HSE06 + SOC predicts that the GaN/Ga₀.₈₇₅In₀.₁₂₅N heterojunction on a (0001) GaN substrate (remark: this method failed a lab check: barrier for holes) has a band offset VBM(GaN) − VBM(In₀.₁₂₅Ga₀.₈₇₅N) of -0.138 eV. r2SCAN+rVV10 gives Fm-3m LiF(100) grown on P-4m2 Ga₂AsP(001) [zincblende (100)] a separation work of 0.382 J m-2, a minimum atom–atom distance between film and substrate of 2.22 Å and an interface dipole of -1.44 eV. r2SCAN+rVV10 predicts that Pnma IrGe(001) grown on P6₃mc MgTe(11-20) has a minimum atom–atom distance between film and substrate of 2.61 Å and an interface dipole of -0.237 eV. r2SCAN+rVV10 predicts that Fm-3m ScSb(100) grown on P4₂/mnm SnO₂(110) (remark: this method failed a lab check: work of separation) has a separation work of 1.20 J m-2. r²SCAN predicts that NaLiSi4N6 (P31) has a V/N of 10.1 Å3/atom. r²SCAN gives ZrIn2 (I41/amd) a V/N of 22.1 Å3/atom. r2SCAN+rVV10 predicts that P-3m1 PdTe₂(0001) grown on F-43m BAs(110) (remark: this method failed a lab check: work of separation) has a separation work of 0.696 J m-2. a dielectric-dependent hybrid + SOC gives the Pb₀.₅Sr₀.₅TiO₃/NaSbO₃ heterojunction on a (001) CaTiO₃ substrate (remark: this method failed a lab check: barrier for electrons) a band offset CBM(NaSbO₃) − CBM(Sr₀.₅Pb₀.₅TiO₃) of -0.844 eV. r2SCAN+rVV10 with HSE06 band edges predicts that monolayer MoSe₂ stacked on monolayer PtSTe (remark: this method failed a lab check: barrier for holes) has a band offset VBM(PtSTe) − VBM(MoSe₂) of 0.597 eV. HSE06 + SOC gives the Cd₀.₅₆₂₅Zn₀.₄₃₇₅Se/Zn₀.₁₈₇₅Mg₀.₈₁₂₅Se₀.₇₅Te₀.₂₅ heterojunction on a (001) InP substrate a band offset CBM(Zn₀.₁₈₇₅Mg₀.₈₁₂₅Se₀.₇₅Te₀.₂₅) − CBM(Zn₀.₄₃₇₅Cd₀.₅₆₂₅Se) of 0.944 eV, a band offset VBM(Zn₀.₄₃₇₅Cd₀.₅₆₂₅Se) − VBM(Zn₀.₁₈₇₅Mg₀.₈₁₂₅Se₀.₇₅Te₀.₂₅) of 0.0671 eV, a computed bandgap of Cd0.5625Zn0.4375Se of 1.68 eV and a computed bandgap of Zn₀.₁₈₇₅Mg₀.₈₁₂₅Se₀.₇₅Te₀.₂₅ of 2.70 eV. r2SCAN+rVV10 with HSE06 band edges predicts that a Fm-3m Au(111)/Cmc2₁ Ge₂ON₂(100) stack (remark: this method failed a lab check: a barrier's change between two metals on one substrate) has an electron injection barrier of 2.40 eV and a hole injection barrier of 2.06 eV. r²SCAN predicts that tetragonal Mg₂Ti₂Cu₂O (I4/mmm) (remark: the magnetic order is undecided) has a net magnetic moment μ of 0.15 μ_B/atom. r2SCAN+rVV10 gives R-3m RbYS₂(0001) grown on Fm-3m BaTe(100) a separation work of 0.158 J m-2, a minimum atom–atom distance between film and substrate of 3.68 Å and an interface dipole of -0.590 eV. r²SCAN predicts that rhombohedral DyZrP₂ (R-3m) has an energy liberated by reaction with solid Al of 0.13 eV per Al atom and a relative mass increase Δm/m0 for the first Al uptake step of 27.4 %. r2SCAN+rVV10 gives Fm-3m NaI(100) on Fm-3m Na2Te(111) a separation work of 0.272 J m-2, a minimum atom–atom distance between film and substrate of 3.08 Å and an interface dipole of 0.646 eV. r²SCAN gives the (111) facet of cubic Zr₆Hg₂O (Fm-3m) a surface energy σ of 1.41 J m-2. r2SCAN+rVV10 with HSE06 band edges predicts that a P4₁2₁2 SiO₂(001)/Fd-3m Y₂Ti₂O₇(100) stack has a band offset VBM(SiO₂) − VBM(Y₂Ti₂O₇) of 0.678 eV and a band offset CBM(SiO₂) − CBM(Y₂Ti₂O₇) of 3.73 eV. r2SCAN+rVV10 with HSE06 band edges predicts that Fm-3m BaF2(110) on Fm-3m PbSe(110), fit 3 has a band offset VBM(BaF₂) − VBM(PbSe) of -4.82 eV and a band offset CBM(BaF₂) − CBM(PbSe) of 3.70 eV. r2SCAN+rVV10 with HSE06 band edges predicts that Fm-3m Ag(100) on Pm-3m BaSnO3(100) (remark: this method failed a lab check: a barrier's change between two metals on one substrate) has an electron injection barrier of 0.0543 eV and a hole injection barrier of 2.53 eV. r2SCAN+rVV10 with HSE06 band edges predicts that F-43m GaP(110) on F-43m BP(110) has a band offset VBM(GaP) − VBM(BP) of -0.416 eV and a band offset CBM(GaP) − CBM(BP) of -0.154 eV. r²SCAN gives Re-doped Cu at 550 K a free energy change per solute atom on segregation from the bulk to grain boundaries of -0.269 eV, an E_seg at the most stable site of -0.362 eV and a lattice volume expansion per solute atom of 4.50 Å^3. r2SCAN+rVV10 gives F-43m CdTe(110) grown on R-3m RbSmS₂(10-14) a separation work of 0.388 J m-2, a minimum atom–atom distance between film and substrate of 2.58 Å and an interface dipole of 1.04 eV. r2SCAN+rVV10 with HSE06 band edges gives an I4₁/a SrWO₄(001)/I4₁/a SrZnF₄(001) stack a band offset VBM(SrWO₄) − VBM(SrZnF₄) of 1.75 eV and a band offset CBM(SrWO₄) − CBM(SrZnF₄) of 0.0426 eV. r2SCAN+rVV10 gives Fdd2 PtF₄(100) grown on R-3c Al₂O₃(0001) a separation work of 0.996 J m-2, a minimum atom–atom distance between film and substrate of 1.81 Å and an interface dipole of 3.16 eV.